Relaxed structures from a DFT study of interstitial Cu at the perfect screw dislocation in CdTe (F-43m)

They can include metastable forms and reference structures, such as a clean host or a free molecule. Learned potentials proposed many of the starting structures, and made any amorphous part.

The defect in the dipole's cell (Cd288CuTe288, charge +1), relaxed in r2SCAN:
577
Lattice="24.4714 -22.6404 2.3182 23.7863 22.6404 -2.3204 0 0 18.5481" pbc="T T T"
Cd 16.942 11.711 -0.863
Cd 33.032 11.847 -0.897
Cd 30.341 8.066 -0.779
Te 16.945 14.555 -0.825
Te 27.673 7.101 -0.655
Cd 22.298 7.974 -0.658
Te 22.306 10.814 -0.671
Te 30.352 10.902 -0.719
Cd 24.977 11.781 -0.626
Te 24.969 14.618 -0.48
Cd 19.616 15.494 -0.548
Cd 27.638 15.591 -0.521
Te 19.553 18.328 -0.224
Te 27.576 18.42 -0.234
Cd 22.22 19.32 -0.157
Te 2.272 -0.474 0.237
Cd 4.931 0.506 0.287
Cd 45.127 0.418 0.351
Te 36.014 -4.172 0.528
Cd 14.46 -3.307 0.487
Te 42.452 -0.571 0.506
Te 10.297 -0.441 0.512
Te 4.893 3.333 0.552
Cd 39.743 4.178 0.802
Cd 7.559 4.285 0.75
Te 7.56 7.121 0.802
Cd 36.008 -7.017 0.851
Cd 37.002 0.33 0.935
Te 39.727 7.015 0.99
Te 37.078 3.183 1.069
Cd 10.245 8.018 1.074
Cd 12.911 11.788 1.112
Te 12.942 3.247 1.288
Te 15.604 7.025 1.332
Cd 34.375 8.04 1.253
Cd 11.919 -6.964 1.409
Cd 12.92 0.41 1.402
Te 34.37 10.878 1.396
Cd 15.624 4.181 1.527
Te 31.693 7.128 1.525
Cd 18.284 7.949 1.537
Te 18.288 10.791 1.47
Te 9.248 -7.953 1.613
Cd 38.626 -3.766 1.589
Cd 31.685 4.297 1.587
Cd 20.963 11.734 1.646
Cd 28.999 11.828 1.613
Te 11.936 -4.129 1.728
Te 20.988 3.251 1.728
Te 23.652 7.056 1.667
Cd 26.321 8.024 1.665
Te 26.328 10.862 1.687
Te 34.383 -0.452 1.795
Te 29.025 3.333 1.773
Cd 23.655 4.22 1.798
Te 20.957 14.574 1.769
Te 28.994 14.664 1.78
Cd 23.626 15.547 1.85
Te 18.352 -0.563 1.855
Cd 6.454 -3.236 1.981
Cd 21.012 0.418 1.983
Cd 29.053 0.509 2.034
Te 26.402 -0.476 2.085
Te 23.555 18.375 2.145
Cd 26.22 19.358 2.109
Te 23.892 -4.266 2.493
Cd 18.529 -3.348 2.523
Cd 26.551 -3.288 2.526
Te 46.508 -0.515 2.632
Te 6.278 -0.446 2.588
Cd 0.918 0.468 2.576
Te 31.893 -4.215 2.661
Cd 34.505 -3.183 2.683
Cd 23.994 -18.422 2.841
Cd 23.951 -7.093 2.781
Te 15.875 -4.297 2.812
Cd 8.926 0.532 2.834
Te 21.321 -19.392 2.915
Te 26.662 -11.784 2.947
Te 21.287 -8.061 2.857
Te 29.325 -7.99 2.853
Cd 41.081 0.36 2.897
Te 23.988 -15.587 2.967
Cd 26.659 -14.622 2.974
Cd 21.294 -10.895 2.983
Cd 29.332 -10.828 3.025
Cd 31.998 -7.052 2.989
Cd 18.619 -14.683 3.097
Cd 15.924 -7.118 3.11
Te 41.075 3.208 3.101
Te 8.916 3.356 3.08
Te 18.622 -11.847 3.154
Te 34.706 -11.775 3.239
Te 37.374 -7.994 3.219
Te 38.352 -0.5 3.309
Cd 38.393 8.011 3.329
Cd 35.724 4.226 3.393
Te 11.589 7.06 3.417
Cd 13.257 -10.812 3.511
Te 35.718 7.067 3.542
Te 14.255 10.843 3.463
Cd 11.591 4.214 3.572
Cd 14.265 7.994 3.626
Te 13.255 -7.973 3.684
Cd 33.034 11.848 3.737
Cd 40.041 -7.22 3.807
Te 14.307 -0.656 3.847
Cd 16.941 11.724 3.775
Te 16.943 14.572 3.82
Te 16.957 3.209 3.872
Te 33.053 3.358 3.889
Te 19.629 7.014 3.869
Cd 30.344 8.067 3.854
Te 30.354 10.903 3.916
Cd 7.885 -7.026 3.957
Cd 19.627 4.173 4.028
Te 27.676 7.103 3.981
Cd 22.3 7.974 3.98
Te 22.308 10.814 3.968
Cd 24.979 11.782 4.011
Te 40.048 -4.338 4.103
Cu 37.941 -2.855 4.069
Cd 16.953 0.36 4.127
Cd 33.046 0.541 4.131
Te 25.011 3.296 4.128
Cd 27.673 4.269 4.086
Cd 19.621 15.512 4.086
Cd 27.638 15.59 4.116
Cd 10.464 -3.18 4.175
Te 24.969 14.618 4.159
Te 7.818 -4.188 4.261
Te 22.385 -0.513 4.329
Cd 42.736 -3.286 4.411
Te 30.412 -0.452 4.367
Cd 25.043 0.467 4.381
Te 19.537 18.339 4.409
Te 27.576 18.42 4.402
Cd 22.206 19.32 4.479
Cd 22.538 -3.322 4.791
Te 19.882 -4.298 4.857
Te 27.923 -4.222 4.869
Te 2.272 -0.472 4.872
Cd 4.932 0.509 4.923
Cd 30.583 -3.239 4.972
Cd 45.163 0.433 4.985
Te 25.351 -19.344 5.147
Te 25.308 -8.021 5.11
Te 36.002 -4.104 5.143
Cd 14.46 -3.306 5.123
Te 10.296 -0.44 5.148
Cd 28.019 -18.372 5.191
Cd 19.941 -7.121 5.171
Cd 27.973 -7.052 5.154
Te 42.485 -0.55 5.153
Te 4.895 3.336 5.188
Cd 19.964 -18.461 5.25
Te 28.017 -15.536 5.294
Cd 22.639 -14.66 5.291
Te 22.646 -11.823 5.299
Cd 25.315 -10.856 5.26
Te 33.395 -7.94 5.332
Te 19.967 -15.624 5.402
Cd 30.689 -14.577 5.427
Te 30.701 -11.736 5.356
Te 17.275 -8.064 5.42
Cd 39.772 4.229 5.447
Cd 7.561 4.289 5.386
Te 7.564 7.126 5.438
Cd 17.278 -10.896 5.481
Cd 33.378 -10.792 5.533
Cd 36.081 -6.996 5.505
Te 39.743 7.062 5.627
Cd 37.026 0.594 5.693
Te 37.062 3.39 5.741
Cd 10.247 8.026 5.709
Te 14.596 -11.792 5.801
Cd 12.911 11.814 5.752
Te 12.942 3.249 5.924
Cd 34.378 8.041 5.886
Cd 11.92 -6.963 6.045
Cd 12.919 0.411 6.038
Te 15.604 7.027 5.967
Te 34.371 10.88 6.032
Te 18.287 10.796 6.104
Te 9.249 -7.953 6.248
Cd 15.625 4.183 6.163
Cd 31.688 4.301 6.215
Te 31.696 7.131 6.159
Cd 18.284 7.954 6.171
Cd 29.002 11.828 6.249
Te 23.655 7.057 6.304
Cd 26.324 8.024 6.301
Te 26.331 10.861 6.323
Cd 20.961 11.741 6.282
Te 11.936 -4.128 6.364
Te 20.99 3.251 6.363
Te 29.028 3.337 6.406
Cd 23.656 4.221 6.435
Te 20.952 14.58 6.404
Te 28.996 14.664 6.415
Te 18.353 -0.562 6.492
Te 34.429 -0.369 6.479
Cd 23.622 15.549 6.487
Cd 6.454 -3.237 6.617
Cd 21.013 0.418 6.618
Cd 38.673 -3.199 6.654
Te 26.404 -0.472 6.719
Cd 29.055 0.513 6.664
Cd 26.217 19.357 6.744
Te 23.552 18.376 6.778
Te 23.895 -4.26 7.128
Cd 18.529 -3.347 7.16
Cd 26.553 -3.284 7.158
Te 6.278 -0.447 7.224
Cd 0.924 0.468 7.214
Te 32.008 -4.173 7.306
Te 46.517 -0.514 7.272
Cd 23.957 -7.087 7.417
Te 15.875 -4.296 7.449
Cd 34.622 -3.065 7.436
Te 21.331 -19.38 7.548
Cd 24.004 -18.411 7.476
Te 21.292 -8.052 7.493
Te 29.351 -7.968 7.486
Cd 41.088 0.401 7.528
Cd 8.925 0.532 7.47
Te 23.996 -15.577 7.603
Cd 26.668 -14.61 7.61
Te 26.675 -11.772 7.583
Cd 21.304 -10.884 7.619
Cd 32.024 -7.018 7.628
Cd 18.638 -14.658 7.734
Cd 29.346 -10.809 7.66
Cd 15.925 -7.116 7.746
Te 41.094 3.238 7.737
Te 8.916 3.357 7.715
Te 18.631 -11.826 7.79
Te 38.422 -0.573 7.84
Te 34.712 -11.767 7.873
Te 37.384 -7.97 7.884
Cd 38.401 8.025 7.972
Cd 13.258 -10.809 8.148
Cd 35.692 4.296 8.097
Te 11.588 7.06 8.051
Te 14.255 10.841 8.096
Cd 11.591 4.215 8.208
Te 35.712 7.122 8.205
Te 13.256 -7.97 8.321
Cd 14.265 7.995 8.261
Cd 16.939 11.726 8.413
Cd 33.035 11.847 8.375
Cd 40.058 -7.158 8.451
Te 14.306 -0.656 8.483
Te 16.957 3.208 8.508
Te 33.033 3.388 8.54
Te 19.631 7.01 8.499
Cd 30.346 8.068 8.49
Te 16.942 14.566 8.459
Cd 7.887 -7.026 8.593
Te 27.677 7.103 8.618
Cd 22.3 7.976 8.615
Te 22.309 10.816 8.601
Te 30.355 10.903 8.553
Cd 24.98 11.782 8.647
Cd 19.628 4.17 8.662
Cd 27.676 4.269 8.722
Cd 19.611 15.512 8.727
Te 40.051 -4.326 8.824
Cd 10.465 -3.18 8.812
Cd 16.952 0.359 8.763
Cd 33.021 0.573 8.787
Te 25.012 3.297 8.764
Te 24.971 14.618 8.793
Cd 27.64 15.59 8.751
Te 7.819 -4.188 8.897
Te 22.386 -0.51 8.966
Te 30.399 -0.448 9.003
Cd 25.044 0.468 9.015
Te 27.577 18.42 9.036
Cd 42.707 -3.325 9.077
Te 19.555 18.337 9.059
Cd 22.215 19.323 9.12
Cd 22.54 -3.319 9.427
Te 19.883 -4.294 9.494
Te 27.93 -4.22 9.494
Te 2.274 -0.473 9.512
Cd 30.593 -3.243 9.576
Cd 45.158 0.431 9.622
Cd 4.933 0.507 9.561
Te 25.313 -8.017 9.744
Te 25.353 -19.343 9.783
Cd 28.02 -18.372 9.828
Cd 19.944 -7.117 9.808
Cd 27.979 -7.05 9.785
Te 36.087 -4.111 9.822
Cd 14.46 -3.306 9.76
Te 42.492 -0.557 9.771
Te 10.295 -0.441 9.785
Te 4.894 3.334 9.825
Cd 19.986 -18.446 9.89
Te 28.017 -15.537 9.93
Cd 22.648 -14.652 9.929
Te 22.651 -11.816 9.935
Cd 25.321 -10.852 9.895
Te 19.975 -15.611 10.039
Te 30.697 -11.739 9.993
Te 33.38 -7.956 9.971
Cd 7.56 4.287 10.023
Cd 30.688 -14.58 10.063
Cd 17.283 -10.889 10.12
Te 17.277 -8.057 10.058
Cd 39.761 4.211 10.086
Te 7.562 7.123 10.075
Cd 33.377 -10.805 10.171
Cd 36.041 -6.962 10.159
Cd 37.016 0.471 10.311
Te 37.071 3.291 10.35
Te 39.736 7.045 10.265
Cd 10.247 8.021 10.346
Te 14.6 -11.779 10.441
Cd 12.912 11.812 10.385
Te 12.941 3.247 10.56
Te 15.604 7.022 10.602
Cd 34.367 8.063 10.553
Cd 11.92 -6.962 10.683
Cd 12.919 0.409 10.674
Te 18.295 10.779 10.729
Te 34.368 10.897 10.68
Cd 15.624 4.179 10.799
Te 31.689 7.142 10.806
Cd 18.286 7.94 10.805
Te 9.249 -7.953 10.886
Cd 31.674 4.314 10.871
Te 23.654 7.058 10.94
Cd 26.323 8.025 10.938
Cd 20.963 11.74 10.918
Cd 29.001 11.828 10.886
Te 11.935 -4.127 11.001
Te 20.989 3.253 11.001
Te 29.02 3.335 11.048
Te 26.33 10.862 10.96
Te 20.958 14.577 11.039
Cd 38.58 -3.275 11.118
Te 18.352 -0.562 11.128
Te 34.403 -0.432 11.094
Cd 23.655 4.222 11.071
Te 28.995 14.664 11.053
Cd 23.625 15.547 11.122
Cd 6.456 -3.238 11.253
Cd 21.011 0.42 11.254
Cd 29.05 0.509 11.305
Te 26.399 -0.474 11.356
Te 23.564 18.375 11.414
Cd 26.226 19.358 11.381
Te 23.896 -4.262 11.761
Cd 18.529 -3.346 11.796
Cd 26.556 -3.286 11.784
Te 31.943 -4.197 11.946
Te 46.515 -0.512 11.911
Te 6.277 -0.449 11.863
Cd 0.922 0.467 11.853
Cd 34.574 -3.179 12
Cd 24.007 -18.413 12.115
Te 21.291 -8.055 12.129
Te 29.334 -7.982 12.124
Cd 23.956 -7.089 12.051
Te 15.875 -4.294 12.086
Cd 41.084 0.374 12.137
Cd 8.925 0.529 12.108
Te 21.336 -19.381 12.188
Te 23.996 -15.579 12.242
Cd 26.667 -14.615 12.248
Te 26.669 -11.778 12.221
Cd 21.301 -10.888 12.256
Cd 29.34 -10.82 12.298
Cd 32.006 -7.038 12.262
Cd 18.632 -14.668 12.371
Te 18.628 -11.834 12.427
Cd 15.925 -7.114 12.385
Te 38.438 -0.653 12.444
Te 41.09 3.216 12.37
Te 8.914 3.353 12.353
Te 34.712 -11.774 12.51
Te 37.384 -7.979 12.512
Cd 38.396 8.013 12.61
Cd 35.715 4.24 12.707
Te 11.587 7.053 12.688
Te 14.254 10.83 12.729
Cd 13.259 -10.805 12.79
Cd 11.59 4.209 12.845
Te 35.718 7.076 12.835
Cd 14.264 7.986 12.896
Te 13.256 -7.966 12.96
Cd 16.945 11.694 13.036
Cd 33.032 11.852 13.025
Cd 40.052 -7.131 13.08
Te 14.306 -0.656 13.121
Te 16.957 3.208 13.146
Te 19.629 7.011 13.141
Cd 30.339 8.073 13.136
Te 16.964 14.531 13.055
Cd 7.887 -7.028 13.232
Te 33.042 3.369 13.169
Te 22.308 10.814 13.239
Te 30.352 10.908 13.195
Cd 19.627 4.17 13.302
Te 27.672 7.104 13.257
Cd 22.299 7.974 13.252
Cd 24.978 11.781 13.284
Te 40.019 -4.307 13.387
Cd 10.464 -3.181 13.45
Cd 16.952 0.359 13.401
Cd 33.033 0.55 13.405
Te 25.008 3.296 13.402
Cd 27.67 4.27 13.362
Te 24.969 14.618 13.432
Cd 19.616 15.512 13.36
Cd 27.639 15.589 13.389
Te 7.818 -4.189 13.534
Te 22.381 -0.513 13.602
Te 30.4 -0.449 13.641
Cd 42.671 -3.341 13.703
Cd 25.037 0.466 13.651
Te 19.562 18.339 13.678
Te 27.578 18.419 13.677
Cd 22.222 19.324 13.747
Te 19.88 -4.298 14.129
Te 27.907 -4.227 14.133
Cd 22.537 -3.323 14.059
Cd 30.562 -3.242 14.221
Te 2.271 -0.474 14.152
Cd 4.93 0.505 14.199
Cd 45.145 0.422 14.259
Te 25.353 -19.344 14.423
Te 25.302 -8.023 14.382
Cd 19.942 -7.122 14.445
Cd 27.967 -7.057 14.422
Te 36.057 -4.147 14.441
Cd 14.46 -3.306 14.399
Te 42.479 -0.566 14.404
Te 10.296 -0.441 14.422
Cd 19.977 -18.455 14.525
Cd 28.02 -18.375 14.466
Cd 25.314 -10.858 14.532
Te 4.893 3.331 14.464
Te 28.014 -15.54 14.569
Cd 22.642 -14.658 14.566
Te 22.645 -11.822 14.573
Te 30.692 -11.748 14.631
Te 33.373 -7.969 14.605
Te 19.97 -15.62 14.676
Cd 30.686 -14.587 14.7
Te 17.275 -8.063 14.695
Cd 39.76 4.195 14.716
Cd 7.559 4.282 14.661
Te 7.559 7.117 14.713
Cd 17.28 -10.896 14.757
Cd 33.371 -10.816 14.805
Cd 36.04 -6.99 14.788
Cd 37.059 0.427 14.896
Te 39.734 7.03 14.901
Te 37.078 3.253 14.98
Cd 10.245 8.01 14.983
Cd 12.909 11.789 15.02
Te 14.597 -11.79 15.079
Te 12.941 3.246 15.199
Te 15.604 7.022 15.24
Cd 34.377 8.033 15.181
Cd 11.92 -6.962 15.323
Cd 12.919 0.409 15.313
Te 34.371 10.873 15.315
Cd 15.624 4.179 15.437
Te 31.691 7.132 15.439
Cd 18.284 7.946 15.446
Te 18.288 10.787 15.377
Te 9.248 -7.949 15.527
Cd 31.684 4.302 15.498
Cd 28.997 11.829 15.527
Te 11.936 -4.127 15.64
Te 20.987 3.25 15.64
Te 23.651 7.055 15.578
Cd 26.32 8.024 15.577
Te 26.327 10.861 15.599
Cd 20.961 11.736 15.554
Cd 38.556 -3.302 15.671
Te 34.42 -0.412 15.725
Te 29.024 3.337 15.683
Cd 23.654 4.219 15.711
Te 20.954 14.576 15.676
Te 28.993 14.665 15.692
Te 18.352 -0.564 15.767
Cd 23.623 15.547 15.76
Cd 6.456 -3.238 15.891
Cd 21.012 0.416 15.894
Cd 29.04 0.512 15.934
Te 26.392 -0.476 15.991
Cd 26.221 19.356 16.02
Te 23.556 18.375 16.052
Te 23.882 -4.267 16.399
Cd 18.53 -3.349 16.435
Cd 26.538 -3.288 16.422
Te 6.278 -0.449 16.5
Cd 0.913 0.465 16.491
Te 31.917 -4.207 16.584
Cd 34.527 -3.162 16.558
Te 46.504 -0.514 16.552
Cd 23.95 -7.094 16.69
Te 15.875 -4.298 16.723
Cd 8.926 0.53 16.746
Te 21.329 -19.388 16.825
Cd 23.999 -18.418 16.751
Te 21.286 -8.06 16.767
Te 29.322 -7.988 16.76
Cd 41.075 0.36 16.767
Te 23.99 -15.584 16.879
Cd 26.661 -14.62 16.884
Te 26.663 -11.783 16.858
Cd 21.296 -10.894 16.894
Cd 29.333 -10.827 16.934
Cd 31.995 -7.05 16.889
Cd 18.627 -14.676 17.008
Cd 15.924 -7.119 17.022
Te 41.081 3.201 17.007
Te 8.915 3.354 16.991
Te 18.624 -11.842 17.065
Te 34.707 -11.785 17.145
Te 37.383 -8.004 17.146
Te 38.436 -0.709 17.073
Cd 38.394 8.002 17.245
Cd 35.733 4.208 17.346
Te 11.587 7.056 17.328
Cd 13.257 -10.813 17.426
Te 14.256 10.832 17.369
Cd 11.59 4.211 17.484
Te 35.721 7.049 17.469
Cd 14.265 7.985 17.535
Te 13.255 -7.974 17.597
Cd 40.076 -7.232 17.676
Te 14.307 -0.657 17.759
Te 16.956 3.208 17.784
Te 33.045 3.366 17.804
Te 19.628 7.012 17.78
Cd 7.884 -7.024 17.871
Te 40.108 -4.394 17.87
Cd 19.626 4.171 17.939
Cd 16.952 0.359 18.038
Cd 33.013 0.551 18.023
Te 25.01 3.294 18.04
Cd 27.673 4.268 17.999
Cd 10.465 -3.18 18.087
Te 7.818 -4.186 18.174
Te 22.384 -0.514 18.242
Cd 42.721 -3.327 18.337
Te 30.387 -0.451 18.271
Cd 25.042 0.464 18.294
Cd 22.538 -3.323 18.704
Te 19.881 -4.3 18.769
Te 27.891 -4.232 18.769
Cd 30.538 -3.241 18.857
Te 25.3 -8.027 19.021
Te 25.347 -19.347 19.06
Cd 28.015 -18.379 19.103
Cd 19.94 -7.124 19.083
Cd 27.965 -7.062 19.063
Cd 19.968 -18.465 19.161
Te 28.009 -15.544 19.206
Cd 22.636 -14.664 19.203
Te 22.641 -11.827 19.211
Cd 25.31 -10.862 19.171
Te 33.349 -7.985 19.239
Te 19.964 -15.628 19.313
Cd 30.682 -14.593 19.337
Te 30.684 -11.754 19.267
Te 17.274 -8.068 19.332
Cd 17.277 -10.901 19.394
Cd 33.365 -10.832 19.44
Te 14.596 -11.8 19.715
